According to transition-state theory on rev-vdW-DF2//r2SCAN+rVV10, the reaction Hf(NMe2)4 → Hf(NMe2)3* + NMe2* (Hf(NMe2)4 = tetrakis(dimethylamido)hafnium) at a full inhibitor layer of acetic acid (bound by AcOH → C2H3O* + O* + ½ H2; 3.9 per nm²) on clean (110) facet of Mo (cell footprint 1.54 nm², gas pressure set to 10 Pa) (remark: not checked against measurements; an unconfirmed saddle; the product can fall back, so it assumes a further step that takes 1 s; with estimated vibrations) has a lg(r_net / s⁻¹) per site, competing pathways excluded, T = 150 °C of -7.4, a lg(r_net / s⁻¹) per site, competing pathways excluded, T = 250 °C of -7.4 and a lg(r_net / s⁻¹) per site, competing pathways excluded, T = 350 °C of -8.9.

At the transition-state theory on r2SCAN+rVV10 level, the reaction O-H* + HfCl4 → O-HfCl3* + HCl at a full inhibitor layer of bis(dimethylamino)dimethylsilane (bound by SiMe2(NMe2)2 + H* → SiC4H12N* + C2H7N; 1.7 per nm²), less one molecule per cell, on amorphous HfO2 with 6.7 OH per nm² (1.19 nm² cell, gas at 10 Pa) (remark: not checked against measurements; from a constrained structure, not a true saddle; one patch of a glass that a learned potential made; the true top may be higher; with estimated vibrations) shows a lg(r_net / s⁻¹) per site, competing pathways excluded, T = 150 °C of 2.8, a lg(r_net / s⁻¹) per site, competing pathways excluded, T = 250 °C of 4.0 and a lg(r_net / s⁻¹) per site, competing pathways excluded, T = 350 °C of 4.1.

According to transition-state theory on rev-vdW-DF2//r2SCAN+rVV10, the reaction Ru(EtCp)(NC4H4) → C11H12NRu* + H* (by C-H scission; Ru(EtCp)(NC4H4) = (ethylcyclopentadienyl)(pyrrolyl)ruthenium) at a full inhibitor layer of acetylacetone (enol) (bound by Hacac → C5H7O2* + ½ H2; 2.5 per nm²) on clean (0001) facet of Ru (cell footprint 1.57 nm², gas pressure set to 10 Pa) (remark: not checked against measurements; a spectator ligand has slipped on or left its metal; an unconfirmed saddle; assumes that the H is carried off; other bonds change too; the inhibitors move aside, over an unknown barrier; the top may be a constrained point on the way into the layer; with estimated vibrations) has a lg(r_net / s⁻¹) per site, competing pathways excluded, T = 150 °C of -14.9, a lg(r_net / s⁻¹) per site, competing pathways excluded, T = 250 °C of -12.3 and a lg(r_net / s⁻¹) per site, competing pathways excluded, T = 350 °C of -10.5.

According to transition-state theory on rev-vdW-DF2//r2SCAN+rVV10, the reaction PH2(tBu) → PH2* + tBu* (opening one of the surface's Si-O bonds; PH2(tBu) = (tert-butyl)phosphine) on dried a-SiO2 with strained, exposed Si sites and 1.4 free OH/nm² (cell footprint 1.45 nm², gas pressure set to 10 Pa) (remark: this method missed its lab check on sticking probabilities; one patch of a glass that a learned potential made; the product can fall back, so it assumes a further step that takes 1 s; the slab has a lower form; with estimated vibrations) has a lg(r_net / s⁻¹) per site, competing pathways excluded, T = 150 °C of -10.1, a lg(r_net / s⁻¹) per site, competing pathways excluded, T = 250 °C of -8.2, a lg(r_net / s⁻¹) per site, competing pathways excluded, T = 350 °C of -8.5 and a lg(r_net / s⁻¹) per site, competing pathways excluded, T = 450 °C of -9.1.

According to transition-state theory on rev-vdW-DF2//r2SCAN+rVV10, the reaction HfCp(NMe2)3 → C11H22HfN3* + H* (by C-H scission; HfCp(NMe2)3 = (cyclopentadienyl)tris(dimethylamido)hafnium) at a full inhibitor layer of butanoic acid (bound by nPrCOOH → C4H7O* + O* + ½ H2; 4.0 per nm²) on clean (110) facet of W (cell footprint 1.48 nm², gas pressure set to 10 Pa) (remark: not checked against measurements; a product has no bond to the surface, and might desorb; assumes that the H is carried off; with estimated vibrations) has a lg(r_net / s⁻¹) per site, competing pathways excluded, T = 150 °C of -7.8, a lg(r_net / s⁻¹) per site, competing pathways excluded, T = 250 °C of -7.7 and a lg(r_net / s⁻¹) per site, competing pathways excluded, T = 350 °C of -7.6.

At the transition-state theory on rev-vdW-DF2//r2SCAN+rVV10 level, the reaction O-H* + HfCl4 → O-HfCl3* + HCl at a full inhibitor layer of bis(dimethylamino)dimethylsilane (bound by SiMe2(NMe2)2 + H* → SiC4H12N* + C2H7N; 2.0 per nm²) on β-Si3N4(0001) with 6.0 OH and 6.0 NH per nm² (1.50 nm² cell, gas at 10 Pa) (remark: not checked against measurements; the slab has a lower form; with estimated vibrations) shows a lg(r_net / s⁻¹) per site, competing pathways excluded, T = 150 °C of -10.5, a lg(r_net / s⁻¹) per site, competing pathways excluded, T = 250 °C of -8.7 and a lg(r_net / s⁻¹) per site, competing pathways excluded, T = 350 °C of -7.5.

According to transition-state theory on optB88-vdW//r2SCAN+rVV10, the reaction Ru(tmm)(CO)3 → Ru(tmm)(CO)2* + CO (Ru(tmm)(CO)3 = tricarbonyl(trimethylenemethane)ruthenium) on amorphous Al2O3 with 7.2 OH per nm² (1.11 nm² cell, gas at 10 Pa) (remark: r2SCAN+rVV10 missed its lab check on sticking probabilities; a lower path may exist; one patch of a glass that a learned potential made; the slab has a lower form) has a lg(r_net / s⁻¹) per site, competing pathways excluded, T = 150 °C of -7.8, a lg(r_net / s⁻¹) per site, competing pathways excluded, T = 250 °C of -6.4, a lg(r_net / s⁻¹) per site, competing pathways excluded, T = 350 °C of -5.4 and a lg(r_net / s⁻¹) per site, competing pathways excluded, T = 450 °C of -4.6.

At the transition-state theory on HSE06-D3(BJ)//r2SCAN+rVV10 level, the reaction [C5H7O2]* + MoCl5 → Cl* + [C5H7O2]MoCl4* at a full inhibitor layer of acetylacetone (enol) (bound by Hacac + OH* → C5H7O2* + H2O; 3.0 per nm²), less one molecule per cell, on hydroxylated m-ZrO2(-111) with 4.5 bridging OH/nm² (cell footprint 1.33 nm², gas pressure set to 10 Pa) (remark: not checked against measurements; no saddle was found; other bonds change too; the product can fall back, so it assumes a further step that takes 1 s; the products lie above the transition state; the reference layer relaxed to a lower form; with estimated vibrations) shows a lg(r_net / s⁻¹) per site, competing pathways excluded, T = 250 °C of -11.9, a lg(r_net / s⁻¹) per site, competing pathways excluded, T = 400 °C of -12.3 and a lg(r_net / s⁻¹) per site, competing pathways excluded, T = 550 °C of -12.6.

At the transition-state theory on r2SCAN+rVV10 level, the reaction Si-H* + PH2(tBu) → Si-PH(tBu)* + H2 (PH2(tBu) = (tert-butyl)phosphine) on Si(110), with one H on each top Si atom (1.25 nm² cell, gas at 10 Pa) (remark: this method missed its lab check on sticking probabilities; with estimated vibrations) shows a lg(r_net / s⁻¹) per site, competing pathways excluded, T = 150 °C of -19.1, a lg(r_net / s⁻¹) per site, competing pathways excluded, T = 250 °C of -15.4, a lg(r_net / s⁻¹) per site, competing pathways excluded, T = 350 °C of -12.9 and a lg(r_net / s⁻¹) per site, competing pathways excluded, T = 450 °C of -11.0.

At the transition-state theory on HSE06-D3(BJ)//r2SCAN+rVV10 level, the reaction Ru(C6H6)(chd) → Ru(C6H6)* + chd (Ru(C6H6)(chd) = (benzene)(1,3-cyclohexadiene)ruthenium) on amorphous MoO3 with 4.1 OH per nm² (a model of molybdenum's native oxide) (1.46 nm² cell, gas at 10 Pa) (remark: r2SCAN+rVV10 missed its lab check on sticking probabilities; a lower path may exist; an upper limit; from a constrained structure, not a true saddle; one patch of a glass that a learned potential made; with estimated vibrations) shows a lg(r_net / s⁻¹) per site, competing pathways excluded, T = 150 °C of -9.6, a lg(r_net / s⁻¹) per site, competing pathways excluded, T = 250 °C of -5.7, a lg(r_net / s⁻¹) per site, competing pathways excluded, T = 350 °C of -4.8 and a lg(r_net / s⁻¹) per site, competing pathways excluded, T = 450 °C of -4.4.

According to transition-state theory on optB88-vdW//r2SCAN+rVV10, the reaction [C4H9O3P]H* + HfCl4 → [C4H9O3P]HfCl3* + HCl at a full inhibitor layer of butylphosphonic acid (bound by BuPO3H2 → PC4H10O3* + H*; 3.8 per nm²) on bare C54-TiSi2(001) (1.57 nm² cell, gas at 10 Pa) (remark: not checked against measurements; a chelated product may be lower; the slab has a lower form; with estimated vibrations) has a lg(r_net / s⁻¹) per site, competing pathways excluded, T = 150 °C of 4.1, a lg(r_net / s⁻¹) per site, competing pathways excluded, T = 250 °C of 4.1 and a lg(r_net / s⁻¹) per site, competing pathways excluded, T = 350 °C of 4.0.

According to transition-state theory on optB88-vdW//r2SCAN+rVV10, the reaction HfCp2Cl2 → HfC10H10Cl* + Cl* (HfCp2Cl2 = dichlorobis(cyclopentadienyl)hafnium) on non-crystalline Ta2O5 with 4.7 surface OH groups per square nanometer (cell footprint 1.27 nm², gas pressure set to 10 Pa) (remark: r2SCAN+rVV10 missed its lab check on sticking probabilities; one patch of a glass that a learned potential made; other bonds change too; the product can fall back, so it assumes a further step that takes 1 s; the slab has a lower form; with estimated vibrations) has a lg(r_net / s⁻¹) per site, competing pathways excluded, T = 150 °C of 1.4, a lg(r_net / s⁻¹) per site, competing pathways excluded, T = 250 °C of 0.8, a lg(r_net / s⁻¹) per site, competing pathways excluded, T = 350 °C of -1.5 and a lg(r_net / s⁻¹) per site, competing pathways excluded, T = 450 °C of -3.3.

At the transition-state theory on r2SCAN+rVV10 level, the reaction Hf(NMe2)4 → C8H23HfN4* + H* (by C-H scission; Hf(NMe2)4 = tetrakis(dimethylamido)hafnium) at a full inhibitor layer of benzotriazole (bound by benzotriazole → C6H4N3* + ½ H2; 4.7 per nm²), less one molecule per cell, on clean (111) facet of Cu (cell footprint 1.48 nm², gas pressure set to 10 Pa) (remark: not checked against measurements; assumes that the H is carried off; the inhibitors move aside, over an unknown barrier; with estimated vibrations) shows a lg(r_net / s⁻¹) per site, competing pathways excluded, T = 150 °C of -16.3, a lg(r_net / s⁻¹) per site, competing pathways excluded, T = 250 °C of -14.2 and a lg(r_net / s⁻¹) per site, competing pathways excluded, T = 350 °C of -12.8.

According to transition-state theory on rev-vdW-DF2//r2SCAN+rVV10, the reaction Mo(cht)(CO)3 → C10H7MoO3* + H* (by C-H scission, on the surface's metal atoms; Mo(cht)(CO)3 = tricarbonyl(cycloheptatriene)molybdenum) at a full inhibitor layer of butanal (bound by butanal → C4H7O* + ½ H2; 5.6 per nm²) on bare TiN(100) surface (cell footprint 1.78 nm², gas pressure set to 10 Pa) (remark: not checked against measurements; a higher saddle may lie on the way; a product has no bond to the surface, and might desorb; its electronic state is in doubt; with estimated vibrations) has a lg(r_net / s⁻¹) per site, competing pathways excluded, T = 150 °C of -45.7, a lg(r_net / s⁻¹) per site, competing pathways excluded, T = 250 °C of -37.6 and a lg(r_net / s⁻¹) per site, competing pathways excluded, T = 350 °C of -32.0.

According to transition-state theory on ωB97M-V//r2SCAN+rVV10, the reaction BuSH → SBu* + H* (by S-H scission; BuSH = butanethiol) on amorphous WO3 slab with a surface OH density of 4.1 per nm², modeling the native oxide on tungsten (cell footprint 1.46 nm², gas pressure set to 10 Pa) (remark: r2SCAN+rVV10 missed its lab check on sticking probabilities; one patch of a glass that a learned potential made; the product can fall back, so it assumes a further step that takes 1 s; with estimated vibrations) has a lg(r_net / s⁻¹) per site, competing pathways excluded, T = 150 °C of -10.7, a lg(r_net / s⁻¹) per site, competing pathways excluded, T = 250 °C of -11.2, a lg(r_net / s⁻¹) per site, competing pathways excluded, T = 350 °C of -11.6 and a lg(r_net / s⁻¹) per site, competing pathways excluded, T = 450 °C of -11.8.

At the transition-state theory on optB88-vdW//r2SCAN+rVV10 level, the reaction MoO2Cl2 → MoOCl2* + O* at a full inhibitor layer of (dimethylamino)trimethylsilane (bound by SiMe3(NMe2) → SiC5H14N* + ½ H2; 2.0 per nm²), less one molecule per cell, on clean (0001) facet of Co (cell footprint 1.47 nm², gas pressure set to 10 Pa) (remark: not checked against measurements; the product can fall back, so it assumes a further step that takes 1 s; with estimated vibrations) shows a lg(r_net / s⁻¹) per site, competing pathways excluded, T = 250 °C of -4.7, a lg(r_net / s⁻¹) per site, competing pathways excluded, T = 400 °C of -3.6 and a lg(r_net / s⁻¹) per site, competing pathways excluded, T = 550 °C of -3.0.

According to transition-state theory on optB88-vdW//r2SCAN+rVV10, the reaction RuO4 → RuO3* + O* on bare NiSi(010), in the setting Pnma, whose b is the shortest axis (1.13 nm² cell, gas at 10 Pa) (remark: r2SCAN+rVV10 missed its lab check on sticking probabilities; a higher saddle may lie on the way; a structure isn't fully relaxed; other bonds change too; the adsorbed molecule has a nearly broken bond; the slab has a lower form) has a lg(r_net / s⁻¹) per site, competing pathways excluded, T = 150 °C of 4.3, a lg(r_net / s⁻¹) per site, competing pathways excluded, T = 250 °C of 4.3, a lg(r_net / s⁻¹) per site, competing pathways excluded, T = 350 °C of 4.2 and a lg(r_net / s⁻¹) per site, competing pathways excluded, T = 450 °C of 4.2.

According to transition-state theory on rev-vdW-DF2//r2SCAN+rVV10, the reaction MoO2Cl2 → MoO2Cl* + Cl* on hydroxylated wurtzite ZnO(0001), with 5.6 bridging OH per nm² (1.08 nm² cell, gas at 10 Pa) (remark: this method missed its lab check on sticking probabilities; a higher saddle may lie on the way; a lower path may exist; includes a rearrangement of the surface; other bonds change too; the polar slab has an unscreened field; the product can fall back, so it assumes a further step that takes 1 s) has a lg(r_net / s⁻¹) per site, competing pathways excluded, T = 150 °C of 0.3, a lg(r_net / s⁻¹) per site, competing pathways excluded, T = 250 °C of 0.3, a lg(r_net / s⁻¹) per site, competing pathways excluded, T = 350 °C of 0.3 and a lg(r_net / s⁻¹) per site, competing pathways excluded, T = 450 °C of 0.3.

At the transition-state theory on optB88-vdW//r2SCAN+rVV10 level, the reaction Ru(PhEt)(Et-chd) → Ru(PhEt)* + Et-chd (Ru(PhEt)(Et-chd) = (1-ethyl-1,4-cyclohexadiene)(ethylbenzene)ruthenium) on Cu2O(100) with 5.6 bridging OH per nm² (a model of copper's native oxide) (1.43 nm² cell, gas at 10 Pa) (remark: r2SCAN+rVV10 missed its lab check on sticking probabilities; a higher saddle may lie on the way; a lower path may exist; crowded by its periodic images; with estimated vibrations) shows a lg(r_net / s⁻¹) per site, competing pathways excluded, T = 150 °C of -16.8, a lg(r_net / s⁻¹) per site, competing pathways excluded, T = 250 °C of -14.1, a lg(r_net / s⁻¹) per site, competing pathways excluded, T = 350 °C of -12.2 and a lg(r_net / s⁻¹) per site, competing pathways excluded, T = 450 °C of -10.9.